Computed values

We ran r2SCAN+D3(BJ)-ATM on monoclinic Zr3S3Se2Te in Cm, no. 8 (biaxially strained by +1.5% in the (001) plane) and found that its volume is 26.3 Å³ per atom. We ran r²SCAN on tetragonal Cd2Ti in P4/nmm, no. 129 (same cell size and shape as TiAg2) and found that its resistivity times mean free path, ρλ (along c) is 12.98 10⁻¹⁶ Ω m². When trigonal Sn3NbS8 in P-3m1, no. 164 (P = 1 GPa) is calculated with rVV10, the volume is 22.5 Å³ per atom. When tetragonal ordered RuGa0.5Al0.5 in P4/mmm, no. 123 is calculated with SG4, the volume is 13.3 Å³ per atom. We ran PBEsol on trigonal SnGaSb in P-3m1, no. 164 (-3% axial strain in the [1-100] direction) and found that its lowest optical phonon at the zone centre (negative if imaginary) is 28.30 cm⁻¹. We ran r²SCAN on Y2PtAl3 in R-3m and found that its resistivity times mean free path, ρλ (along c) is 13.17 10⁻¹⁶ Ω m². We ran rVV10 on monoclinic ordered WS1.5Te0.5 in Pm, no. 6 (remark: without LO-TO splitting) and found that its highest zone-center phonon is 391 cm⁻¹. We ran r²SCAN on orthorhombic B3P2N in Cmcm, no. 63 (remark: doubtful: it includes the strain energy of another functional's geometry) and found that its energy of mixing from BN and BP in the P63/mmc structure is 159.6 meV/atom. When GaAlSe3 in R3c is calculated with PBEsol (remark: doubtful: the gap is so narrow that the bands may be inverted), the hole mass (harmonic mean over directions) is 0.453 m_e. We ran PET-MAD-S 1.6 (machine-learned potential) on hexagonal YTeF in P63mc, no. 186 and found that its elastic constant C44 is 13.86 GPa, its Poisson's ratio (Hill average) is 0.323, its longitudinal speed of sound in a polycrystal is 4.241 km/s, its transverse speed of sound in a polycrystal is 2.168 km/s and its elastic Debye temperature is 249.8 K. We ran HSE06 on Mg4InGaBi2N8 in Pm and found that its calculated smallest direct gap is 1.428 eV. We ran PET-MAD-S 1.6 (machine-learned potential) on tetragonal GaAuSrN in P4/nmm, no. 129 (remark: without LO-TO splitting) and found that its highest zone-center phonon is 751 cm⁻¹. We ran LDA on Ta3V3N4 in P4mm and found that its density of states within about 0.2 eV of the Fermi level is 0.477 states/eV per atom. We ran HSE06 on rock-salt HfC in Fm-3m (+0.5% uniaxial strain along [110]) (remark: without LO-TO splitting) and found that its highest zone-center phonon is 426 cm⁻¹. When tetragonal Al3W in P4/mmm, no. 123 is calculated with PET-OMat-S (machine-learned potential), the volume is 16.0 Å³ per atom. We ran PBEsol on Ni4Au in C2/m (remark: doubtful: it relaxed to a cell whose proportions differ from the given one's by over 8%) and found that its formation energy is 0.17 eV per atom.